r2SCANh run on Be7B26 [P1, no. 1] finished: volume = 7.4 Å³ per atom